DFT results

Within DFT-PBEsol, the band of the Si-O stretch of OH bonded to Si (mixed with the bend of OH bonded to Si; motion of the slab's own bonds; the higher in wavenumber of 2 such; one mode per cell) at the reacting site before the step O-MoOCl3* + H2S → O-MoOCl2(SH)* + HCl (earlier: MoOCl4 binds at O-H and loses Cl as HCl) on α-cristobalite SiO2(101) with 4.9 single silanols per nm² (1.6 nm² cell) (remark: not checked against measurements) is found to have an infrared intensity I⊥ (per cell, field perpendicular to the surface plane) of 10 km/mol.